Simulation summary

The (10-10) surface plane of Pd1 Y1 Zn1 (space group P-62m, No. 189) (12.5 Å thick layer) was studied in r2SCAN+D3(BJ), where its density of states within about 0.2 eV of the Fermi level equals 0.732 states/eV per atom.